Simulation summary

Calculations on stishovite (SiO2) [P42/mnm] with non-SCC DFTB (tight binding) yield a structural energy difference relative to the Fd3̄m form of 135.4 meV/atom.
With MACE-MPA-0 (machine-learned potential), we obtain for rutile stannic oxide [P4₂/mnm] a structural energy difference relative to the Fd3̄m form of -199.0 meV/atom.
Calculations on cubic sodium tantalum oxide [Pm3̄m] with r2SCAN meta-GGA (remark: doubtful: it includes the strain energy of another functional's geometry) yield a structural energy difference relative to the Fd3̄m form of -83.91 meV/atom.
With r2SCAN meta-GGA, we obtain for hafnium disulphide [Pa3̄] (remark: doubtful: it includes the strain energy of another functional's geometry) a structural energy difference relative to the Fd3̄m form of 269.8 meV/atom.